DFT results

TiSiO4 (space group No. 82) by optB88-vdW (remark: doubtful: it relaxed to a cell whose proportions differ from the given one's by over 8%; without LO-TO splitting) -> highest-frequency Γ mode without LO–TO splitting 969 1/cm
Ta8Nb2C5 (space group No. 12) by PBEsol (remark: without LO-TO splitting) -> highest-frequency Γ mode without LO–TO splitting 682 1/cm
Al3P2As (space group No. 44) by PET-OMAD-S+D3(BJ) (machine-learned potential) (remark: without LO-TO splitting) -> highest-frequency Γ mode without LO–TO splitting 443 1/cm
spinel Zr3N4 by PBEsol (remark: without LO-TO splitting) -> highest-frequency Γ mode without LO–TO splitting 776 1/cm